First-principles data

We ran r²SCAN+D3(BJ) on monoclinic ordered GeSe0.5S1.5 in Cm (remark: doubtful: it includes the strain energy of another functional's geometry) and found that its mixing enthalpy with respect to Ibam GeSe2 and Ibam GeS2 is 2.466 meV/atom.